{"formula": "AlCl3 adsorbed on fluorinated rutile SnO2(110) with 4.7 terminal and 4.7 bridging F per nm²", "case": "coverage 0.78 per nm², reacted: split into AlFCl2 (with F from the surface, on F) and Cl (on Sn), 1 Al-Cl bond opened", "xc": "HSE06-D3//r²SCAN+rVV10", "remark": "not checked against measurements; depends on the slab's thickness; counts from the monomer, though the vapour can be largely dimers; other products may be lower", "reactive adsorption energy E_ads vs. gas-phase adsorbate (more negative = stronger binding) [eV]": -1.93}
{"formula": "the Σ83 (735)[11-2] symmetric tilt grain boundary in fluorite CoSi2", "xc": "DFT (PBEsol)", "remark": "not checked against measurements; may include another fault beside the boundary; a lower structure may exist; may depend on the cell's size", "grain boundary energy [J m-2]": 1.132}
{"formula": "Mg on Ga's site with added H near the interface of amorphous HfO2 on amorphous InGa3Zn2O8", "case": "2.9 Å into the amorphous InGa3Zn2O8 from interface 1", "xc": "DFT (r2SCAN)", "remark": "one site in one model; not checked against measurements", "energy gain on capture of a free H atom (positive if bound) without change of the charge state 0 [eV]": 4.65, "detachment energy of hydrogen as a free atom when the Fermi level lies at the valence band edge of amorphous InGa3Zn2O8 [eV]": 4.94, "binding energy with respect to atomic H (positive = exothermic binding) at E_F = E_V + E_g/2 of amorphous InGa3Zn2O8 [eV]": 4.54, "dissociation energy for release of a free H atom, E_F = E_CBM of a-InGa3Zn2O8 [eV]": 3.68}
{"formula": "C dangling bond (three Si back bonds) near the interface of SiO2 with the polar faces of 4H-SiC", "case": "0.8 Å into the 4H-SiC from interface 2, the C face, (000-1), of 4H-SiC against SiO2, total charge 0, reaction: C• + HF → C-F + H", "xc": "DFT (r2SCAN)", "remark": "one path at one site in one model; only H's modes are counted; not checked against measurements", "ZPE(TS) − ZPE(initial state), H isotope [eV]": -0.241, "ZPE correction to the forward barrier (D) [eV]": -0.170, "ZPE correction to the reverse activation energy (H) [eV]": 0.019, "ZPE correction to the reverse activation energy (D) [eV]": 0.014, "reaction ZPE change, products minus reactants, with ¹H [eV]": -0.260, "zero-point energy contribution to ΔE of reaction, with deuterium [eV]": -0.184}
{"formula": "initially bare rutile TiO2(110), after replacing 1.7 O per nm² by 2 Cl each", "case": "reaction O(surface) + 2 HCl(g) → 2 Cl(surface) + H2O(g), 1.15 nm² cell", "xc": "rev-vdW-DF2//r²SCAN+rVV10", "remark": "not checked against measurements; a rebuilt layer, which a real surface needn't reach; sensitive to the slab's thickness", "average reaction energy from zero to this coverage [eV]": -1.11, "mean differential reaction energy over the coverage step from 0.9 per nm² to this coverage [eV]": -1.04}
{"formula": "niobium trialuminide", "sg": "I4/mmm, #139", "case": "randomly distributed substitutional Nb on Al sites, D022 structure, 6.2 per 100 lattice sites, or 8% of the Al sites, atoms at rest, averaged over directions", "xc": "PBEsol + Kubo-Greenwood", "remark": "not checked against measurements; the true value may be far higher, owing to localization; may be somewhat high, as the method gives the perfect crystal a resistivity too; the host has few or slow carriers, so it may be off severalfold", "residual (zero-temperature) resistivity [micro-ohm cm]": 327, "specific residual resistivity of the defects ρ_0/c [μΩ cm per % of sites]": 52}
{"formula": "osmium", "sg": "P6_3/mmc, #194", "case": "freestanding (0001) thin film (t = 4.1 nm), 19 atomic layers", "xc": "PBEsol on rescaled r²SCAN geometries", "remark": "not checked against measurements", "E − E_bulk per atom at 0 K [eV atom⁻¹]": 0.143, "excess energy normalized by the nominal surface area at 0 K [J m-2]": 3.38}
{"formula": "a parallel bilayer of WS2 midway between AbA BcB and AbA CaC stacking", "case": "at +1% biaxial strain, sites lettered from the bottom, anions in capitals", "xc": "HSE06-D3(BJ) on r²SCAN+rVV10 geometries", "remark": "not checked against measurements; sensitive to the layer spacing, which this method didn't relax", "ΔE relative to AbA BcB stacking [meV per unit cell]": 25.94}